DFT results

CoNi₂Sn₆ (I4/mmm, no. 139) by GGA-PBE => electronic density of states near the Fermi level (within about 0.2 eV) 0.433 states/eV per atom, isotropic shear modulus μ (Hill approximation) 32.31 GPa, isotropic Young's modulus in the Voigt–Reuss–Hill (VRH) scheme 85.28 GPa, single-crystal elastic constant C11 119.4 GPa, single-crystal elastic constant C12 67.15 GPa, single-crystal elastic constant C13 50.30 GPa
TiNb2S4Se2 (P-3m1) by AM05 => electronic density of states near the Fermi level (within about 0.2 eV) 0.488 states/eV per atom
simple cubic Sb by GGA-PBEsol => electronic density of states near the Fermi level (within about 0.2 eV) 0.481 states/eV per atom, average Fermi velocity 16.16 10⁵ m/s
TiTaNbRu₃ (Amm2, no. 38), -3.6% equibiaxial strain in (010), other strain components zero by r²SCAN => electronic density of states near the Fermi level (within about 0.2 eV) 0.706 states/eV per atom, E_strain 78.30 meV per atom, mean in-plane normal stress in the tension-positive convention -24.04 GPa
Zn₃WS₆ (Fm3̄m, no. 225) by GGA-PBE (remark: doubtful) => electronic density of states near the Fermi level (within about 0.2 eV) 0.805 states/eV per atom
GaAs, sheet by GGA-PBE (remark: doubtful) => electronic density of states near the Fermi level (within about 0.2 eV) 0.096 states/eV per atom
Hf₂Ti₂C₃N (R3m, no. 160) by GGA-PBEsol => electronic density of states near the Fermi level (within about 0.2 eV) 0.180 states/eV per atom
Bi₂TiAlO₆ (Fm3̄m, no. 225) by WC (remark: doubtful) => electronic density of states near the Fermi level (within about 0.2 eV) 0.326 states/eV per atom
ZrTiCr₂N₄ (P2/m, no. 10) by WC => electronic density of states near the Fermi level (within about 0.2 eV) 0.245 states/eV per atom, spin polarization around the Fermi energy -67.74 %, maximum atom-resolved spin moment 2.306 Bohr magnetons
Zr₃TiN₄ (Pmmm, no. 47), +0.8% isotropic strain within the (010) plane by GGA-PBE => electronic density of states near the Fermi level (within about 0.2 eV) 0.385 states/eV per atom, E_strain 2.420 meV per atom, mean in-plane normal stress in the tension-positive convention 4.274 GPa
CeCo₂SnGe (I4mm, no. 107) by GGA-PBE (remark: doubtful) => electronic density of states near the Fermi level (within about 0.2 eV) 1.524 states/eV per atom, spin polarization around the Fermi energy 35.11 %
Cu₂GeO₄ (I4̄2m, no. 121), lattice fixed to that of Cu₂SiO₄ by r²SCAN => electronic density of states near the Fermi level (within about 0.2 eV) 0.538 states/eV per atom
WReS₂Se₂ (P6̄m2, no. 187) by GGA-PBE => electronic density of states near the Fermi level (within about 0.2 eV) 0.483 states/eV per atom, spin polarization around the Fermi energy 2.56 %, maximum atom-resolved spin moment 0.204 Bohr magnetons
AuAlSn2 (P-3m1), on the lattice of AuInSn2 by WC => electronic density of states near the Fermi level (within about 0.2 eV) 0.405 states/eV per atom, average Fermi velocity 9.463 10⁵ m/s
CoAg (P3m1, no. 156) by GGA-PBE => electronic density of states near the Fermi level (within about 0.2 eV) 0.548 states/eV per atom, average Fermi velocity 4.906 10⁵ m/s, spin polarization around the Fermi energy -47.30 %, maximum atom-resolved spin moment 1.783 Bohr magnetons
L12 ScPt₃ (Pm3̄m, no. 221) by DFT-LDA => electronic density of states near the Fermi level (within about 0.2 eV) 0.717 states/eV per atom, average Fermi velocity 3.815 10⁵ m/s